Calculated properties

compound & space group & case & method & result \\
\hline
Co3Ni & I4/mmm & - & MS-B86bl & density of states within about 0.2 eV of the Fermi level 0.768 states/eV per atom; spin polarisation near the Fermi level -62.03 %; largest spin moment on one atom 1.884 μB \\
Zr4N3 & Cmmm & - & r2SCAN & density of states within about 0.2 eV of the Fermi level 0.389 states/eV per atom \\
HfRuGe & P-6m2 & on the lattice of NbRuGe & PBEsol & density of states within about 0.2 eV of the Fermi level 0.731 states/eV per atom; mean Fermi velocity 4.455 10⁵ m/s; shear modulus (Hill average) 67.87 GPa; Young's modulus (Hill average) 186.8 GPa; elastic constant C11 405.5 GPa; elastic constant C12 245.3 GPa \\
Pd5Ag & C2/m & - & rMS-RPBEl & density of states within about 0.2 eV of the Fermi level 1.645 states/eV per atom \\
Sc4FeAl3 & P4/mmm & +0.8% biaxial strain in the (001) plane & OFR2 & density of states within about 0.2 eV of the Fermi level 0.334 states/eV per atom; mean in-plane stress, positive in tension 0.851 GPa \\
Mn3SnGe2 & P6/mmm & - & HSE03 & density of states within about 0.2 eV of the Fermi level 0.453 states/eV per atom; spin polarisation near the Fermi level -18.34 %; largest spin moment on one atom 3.173 μB \\
Ag3Pd3Sn2 & R3m & +6.75% shear strain between [0001] and [1-100] & LAK & density of states within about 0.2 eV of the Fermi level 0.328 states/eV per atom; energy relative to the unstrained cell 3.406 meV/atom; shear stress 1.099 GPa \\
InB3NP3 & Pm & at 6 GPa & HSE06 & density of states within about 0.2 eV of the Fermi level 0.128 states/eV per atom \\